Simulation summary

Task: estimate the HSE06 result for Na2YCl5 (Cmcm).
Answer: theoretical bandgap 5.95 eV